| Crystal | Symmetry | System | Method | Remark | Result | measured |
|---|---|---|---|---|---|---|
| rhombohedral RuW4Nb2Ta | R-3m | - | r²SCAN | - | elastic constant C33 426.6 GPa; elastic constant C44 122.6 GPa; isotropic Poisson ratio (VRH) 0.310; polycrystalline longitudinal sound velocity 5.224 km/s; polycrystalline shear wave velocity 2.740 km/s; Debye temperature from elastic wave velocities 359.6 K | - |
| trigonal BiBaSbO6 | P312 | - | r²SCAN | - | elastic constant C33 94.67 GPa; elastic constant C44 32.74 GPa; isotropic Poisson ratio (VRH) 0.313; polycrystalline longitudinal sound velocity 4.675 km/s; polycrystalline shear wave velocity 2.440 km/s; Debye temperature from elastic wave velocities 318.1 K | - |
| tetragonal Ca2SiO4 | I4/mmm | at a pressure of 16 GPa | WC | - | elastic constant C33 445.4 GPa; elastic constant C44 112.8 GPa; isotropic Poisson ratio (VRH) 0.264; polycrystalline longitudinal sound velocity 10.01 km/s; polycrystalline shear wave velocity 5.667 km/s; Debye temperature from elastic wave velocities 876.3 K | - |
| tetragonal Zn2Ni4IrCoC2 | I4/mmm | - | PBEsol | - | elastic constant C33 518.8 GPa; elastic constant C44 73.85 GPa; isotropic Poisson ratio (VRH) 0.328; polycrystalline longitudinal sound velocity 6.020 km/s; polycrystalline shear wave velocity 3.048 km/s; Debye temperature from elastic wave velocities 461.3 K | - |
| CaCd2AsSb | P3m1 | - | r²SCAN | - | elastic constant C33 79.62 GPa; elastic constant C44 22.34 GPa; isotropic Poisson ratio (VRH) 0.272; polycrystalline longitudinal sound velocity 3.829 km/s; polycrystalline shear wave velocity 2.143 km/s; Debye temperature from elastic wave velocities 237.7 K | - |
| rhombohedral Mo3Ti4 | R-3m | - | r²SCAN | - | elastic constant C33 189.5 GPa; elastic constant C44 48.75 GPa; isotropic Poisson ratio (VRH) 0.395; polycrystalline longitudinal sound velocity 5.559 km/s; polycrystalline shear wave velocity 2.319 km/s; Debye temperature from elastic wave velocities 309.6 K | - |
| trigonal Co8MoWNb2 | P3m1 | - | r²SCAN | doubtful: a missing or small moment may come from starting with too little spin, or none | elastic constant C33 464.5 GPa; elastic constant C44 92.44 GPa | - |
| YAuSi | P63/mmc | on the lattice of YCuSi | HSE06 | - | elastic constant C33 168.2 GPa; elastic constant C44 76.67 GPa; isotropic Poisson ratio (VRH) 0.284; polycrystalline longitudinal sound velocity 5.310 km/s; polycrystalline shear wave velocity 2.918 km/s; Debye temperature from elastic wave velocities 365.1 K | - |
| Ti3Fe2Pd | P4/mmm | - | PBEsol | - | elastic constant C33 297.3 GPa; elastic constant C44 65.61 GPa; isotropic Poisson ratio (VRH) 0.328; polycrystalline longitudinal sound velocity 6.245 km/s; polycrystalline shear wave velocity 3.162 km/s; Debye temperature from elastic wave velocities 445.4 K | - |
| tetragonal CdGeS2 | P4/mmm | - | r²SCAN | - | elastic constant C33 156.6 GPa; elastic constant C44 32.45 GPa; isotropic Poisson ratio (VRH) 0.267; polycrystalline longitudinal sound velocity 5.045 km/s; polycrystalline shear wave velocity 2.844 km/s; Debye temperature from elastic wave velocities 347.1 K | - |
| TaCr7 | I4/mmm | at 6 GPa | HSE06 | - | elastic constant C33 552.4 GPa; elastic constant C44 98.41 GPa; isotropic Poisson ratio (VRH) 0.311; polycrystalline longitudinal sound velocity 6.980 km/s; polycrystalline shear wave velocity 3.657 km/s; Debye temperature from elastic wave velocities 535.7 K | - |
| Rb3Cl2Br | P-3m1 | - | PBEsol+D3 | - | elastic constant C33 20.34 GPa; elastic constant C44 11.79 GPa; isotropic Poisson ratio (VRH) 0.289; polycrystalline longitudinal sound velocity 2.835 km/s; polycrystalline shear wave velocity 1.544 km/s; Debye temperature from elastic wave velocities 154.1 K | - |
| hexagonal Cd3Ru2Y | P6/mmm | - | PBEsol | - | elastic constant C33 234.2 GPa; elastic constant C44 49.62 GPa; isotropic Poisson ratio (VRH) 0.354; polycrystalline longitudinal sound velocity 4.386 km/s; polycrystalline shear wave velocity 2.086 km/s; Debye temperature from elastic wave velocities 260.0 K | - |
| BaAu3Si | P4/nmm | - | PBEsol | - | elastic constant C33 125.5 GPa; elastic constant C44 34.21 GPa; isotropic Poisson ratio (VRH) 0.373; polycrystalline longitudinal sound velocity 3.201 km/s; polycrystalline shear wave velocity 1.439 km/s; Debye temperature from elastic wave velocities 172.4 K | - |
| CaIr2In7 | I4/mmm | - | PBEsol | - | elastic constant C33 100.4 GPa; elastic constant C44 30.38 GPa; isotropic Poisson ratio (VRH) 0.325; polycrystalline longitudinal sound velocity 3.597 km/s; polycrystalline shear wave velocity 1.830 km/s; Debye temperature from elastic wave velocities 216.9 K | - |
| Os4Pd5 | I4/mmm | - | r²SCAN | - | elastic constant C33 421.1 GPa; elastic constant C44 148.7 GPa; isotropic Poisson ratio (VRH) 0.301; polycrystalline longitudinal sound velocity 5.063 km/s; polycrystalline shear wave velocity 2.701 km/s; Debye temperature from elastic wave velocities 368.1 K | - |
| hexagonal Sn2Ti6As | P-62m | - | PBEsol | - | elastic constant C33 138.0 GPa; elastic constant C44 73.05 GPa; isotropic Poisson ratio (VRH) 0.331; polycrystalline longitudinal sound velocity 5.515 km/s; polycrystalline shear wave velocity 2.772 km/s; Debye temperature from elastic wave velocities 356.7 K | - |
| Ir3Al3Si | R-3m | on the lattice of Co3Al3Si | PBEsol | - | elastic constant C33 663.1 GPa; elastic constant C44 140.1 GPa; isotropic Poisson ratio (VRH) 0.338; polycrystalline longitudinal sound velocity 6.895 km/s; polycrystalline shear wave velocity 3.411 km/s; Debye temperature from elastic wave velocities 493.6 K | - |
| hexagonal La2RbTlO4 | P-6m2 | with the lattice vectors of CsRbLa2O4 | r²SCAN | - | elastic constant C33 86.87 GPa; elastic constant C44 9.28 GPa; isotropic Poisson ratio (VRH) 0.338; polycrystalline longitudinal sound velocity 3.697 km/s; polycrystalline shear wave velocity 1.831 km/s; Debye temperature from elastic wave velocities 223.8 K | - |
| tetragonal SrCsP | P4/nmm | with the lattice vectors of CsCaP | PBEsol | - | elastic constant C33 51.55 GPa; elastic constant C44 6.58 GPa; isotropic Poisson ratio (VRH) 0.337; polycrystalline longitudinal sound velocity 3.325 km/s; polycrystalline shear wave velocity 1.650 km/s; Debye temperature from elastic wave velocities 170.9 K | - |
| Cs2MnCl4 | I4/mmm | - | HSE06 | not the ground state | elastic constant C33 32.60 GPa; elastic constant C44 5.19 GPa; largest on-site spin moment 4.637 μ_B; isotropic Poisson ratio (VRH) 0.299; polycrystalline longitudinal sound velocity 2.974 km/s; polycrystalline shear wave velocity 1.592 km/s | ordered moment 4.9 μB (α (low-temperature, K2NiF4 type), for Mn, 4.2 K, neutron diffraction) |
| tetragonal Ba2Cs2AsSb | P4mm | - | r²SCAN | - | elastic constant C33 24.70 GPa; elastic constant C44 2.55 GPa; isotropic Poisson ratio (VRH) 0.333; polycrystalline longitudinal sound velocity 2.245 km/s; polycrystalline shear wave velocity 1.123 km/s; Debye temperature from elastic wave velocities 102.2 K | - |
| tetragonal TiS2 | P42/nmc | - | r²SCAN+D3(BJ) | - | elastic constant C33 27.33 GPa; elastic constant C44 8.58 GPa; isotropic Poisson ratio (VRH) 0.273 | - |
| Hf2Co | I4/mcm | - | PBEsol | - | elastic constant C33 218.6 GPa; elastic constant C44 34.97 GPa; isotropic Poisson ratio (VRH) 0.391 | - |
| tetragonal Ir2LaGeSi | I4mm | - | PBEsol | - | elastic constant C33 216.8 GPa; elastic constant C44 104.6 GPa; isotropic Poisson ratio (VRH) 0.238; polycrystalline longitudinal sound velocity 4.959 km/s; polycrystalline shear wave velocity 2.909 km/s; Debye temperature from elastic wave velocities 368.1 K | - |
| Nb4Fe2NiPtSn4 | I-4 | - | PBEsol | - | elastic constant C33 289.4 GPa; elastic constant C44 68.80 GPa; isotropic Poisson ratio (VRH) 0.309; polycrystalline longitudinal sound velocity 5.361 km/s; polycrystalline shear wave velocity 2.817 km/s; Debye temperature from elastic wave velocities 358.2 K | - |
| tetragonal Zn4FeTi5 | P4/mmm | - | LDA | - | elastic constant C33 153.2 GPa; elastic constant C44 50.47 GPa; largest on-site spin moment 0.170 μ_B; isotropic Poisson ratio (VRH) 0.385; polycrystalline longitudinal sound velocity 5.471 km/s; polycrystalline shear wave velocity 2.369 km/s | - |
| MoCr3Al2C2 | P3m1 | - | HSE06 | - | elastic constant C33 386.3 GPa; elastic constant C44 169.4 GPa; isotropic Poisson ratio (VRH) 0.212; polycrystalline longitudinal sound velocity 8.389 km/s; polycrystalline shear wave velocity 5.073 km/s; Debye temperature from elastic wave velocities 744.6 K | - |
| rhombohedral BaGeO3 | R-3m | with the lattice vectors of BaSiO3 | HSE06 | - | elastic constant C33 463.2 GPa; elastic constant C44 80.16 GPa; isotropic Poisson ratio (VRH) 0.286; polycrystalline longitudinal sound velocity 6.770 km/s; polycrystalline shear wave velocity 3.707 km/s; Debye temperature from elastic wave velocities 541.2 K | - |
| tetragonal RhRuTi6 | I4/mmm | - | PBEsol | - | elastic constant C33 209.0 GPa; elastic constant C44 80.27 GPa; isotropic Poisson ratio (VRH) 0.304; polycrystalline longitudinal sound velocity 6.098 km/s; polycrystalline shear wave velocity 3.236 km/s; Debye temperature from elastic wave velocities 433.6 K | - |
| tetragonal Al2MgGeN4 | I-42m | - | r²SCAN | - | elastic constant C33 255.5 GPa; elastic constant C44 169.3 GPa; isotropic Poisson ratio (VRH) 0.258; polycrystalline longitudinal sound velocity 9.297 km/s; polycrystalline shear wave velocity 5.312 km/s; Debye temperature from elastic wave velocities 789.5 K | - |
| tetragonal SiGe | P-4m2 | - | PBEsol | - | elastic constant C33 136.1 GPa; elastic constant C44 67.15 GPa; isotropic Poisson ratio (VRH) 0.223; Vickers hardness (empirical model) 8.375 GPa; polycrystalline longitudinal sound velocity 6.318 km/s; polycrystalline shear wave velocity 3.771 km/s | - |